Simulation summary

RbK2H2F (I4/mmm); DFT (r2SCAN); harmonic mean of the directional hole effective masses 1.484 m0
intermetallic LaScNiCu (Amm2); v2-sregTM; N(E) within ~0.2 eV of EF 0.855 states/eV per atom
B2Al2N3As (Cmm2); DFT (r2SCAN); minimum optical phonon frequency ω_min at the Γ point (imaginary modes negative) -414.4 cm⁻¹
CdHgVO4 (Cm); DFT (LDA) (remark: doubtful: it includes the strain energy of another functional's geometry); ΔHf -1.5 eV atom⁻¹